First-principles data

compound & symmetry & theory & remark & compression modulus [GPa] \\
\hline
Ca2Pd4SiGeSb2 & Amm2 & r2SCAN & - & 91 \\
Rb$_{3}$CrO$_{3}$F$_{3}$ & R3 & HISS & - & 31 \\
CaTiPt2Sn & I-4m2 & PET-MAD-S 1.6 (machine-learned potential) & - & 112 \\
Cd$_{3}$MgS$_{2}$Se$_{2}$ & R3m & PET-OMat-S (machine-learned potential) & - & 49 \\
NiAu$_{2}$Ag & Cm & r2SCAN & - & 148 \\
Cd$_{7}$Se$_{5}$Te$_{2}$ & R3m & Stillinger-Weber (force field) & - & 49 \\
Ag$_{3}$CuNi$_{2}$Sn$_{2}$ & Amm2 & PBEsol & - & 127 \\
ordered In$_{0.25}$Ga$_{0.25}$Al$_{0.5}$As$_{0.25}$P$_{0.25}$Sb$_{0.5}$ & P1 & PBEsol & - & 60 \\
Ca2CoNi2 & C2/m & PET-OMat-S (machine-learned potential) & not the ground state & 63 \\
TaNbSb$_{2}$O$_{10}$ & Amm2 & HSE06 & - & 87 \\
Rb$_{3}$KN$_{4}$F$_{2}$ & Cm & PET-MAD-S 1.6 (machine-learned potential) & - & 23 \\
HgZnSn$_{2}$As$_{4}$ & I$\bar{4}$ & PET-OMAD-S (machine-learned potential) & - & 56 \\
ScInC & R$\bar{3}$m & PBEsol & - & 83 \\
RbNa2Sc3Te6 & Cm & HSE12 & - & 34 \\
TaW$_{2}$MoP$_{4}$ & Amm2 & PET-MAD-S 1.6 (machine-learned potential) & - & 212 \\
Mg3Hf3Cu3Zn2In & Imm2 & PET-MAD-S 1.6 (machine-learned potential) & - & 101 \\
ScGe$_{2}$NbO$_{8}$ & I$\bar{4}$m2 & PET-OMat-S (machine-learned potential) & - & 188 \\
Hg$_{3}$Zn$_{2}$S$_{5}$ & Imm2 & PBEsol & - & 67 \\
ZrHf3N4 & I4/mmm & PBEsol & - & 281 \\
Os$_{4}$Si$_{3}$Ge & R3 & HSE06 & - & 239 \\
Hg$_{2}$Mg$_{2}$Se$_{3}$Te & P$\bar{4}$m2 & PET-OMat-S (machine-learned potential) & - & 41 \\
NbIr$_{3}$ & R$\bar{3}$m & r2SCAN & - & 341 \\
LaInZnSn & Pmmm & PBEsol & - & 61 \\
HfNbOSc$_2$ & P4/mmm & PBEsol & - & 132 \\
Ca$_{2}$PdAu & Amm2 & PBEsol & - & 54 \\
Mg$_{4}$InGaBi$_{2}$N$_{8}$ & Pm & PBEsol & - & 120 \\
ScCoNiB$_{2}$ & I$\bar{4}$m2 & SevenNet-0 (machine-learned potential) & - & 179 \\
Zr2Mo3Ir & R-3m & PBEsol & - & 220 \\
LuZrGe & P4/nmm & PET-OMAD-S (machine-learned potential) & - & 84 \\
Ti$_{4}$GeSi & I422 & PBEsol & - & 144 \\
Au2HgPbTe4 & I-42m & MACE-MPA-0 (machine-learned potential) & - & 34 \\
MgBeZn2S4 & R3m & PBEsol & - & 75 \\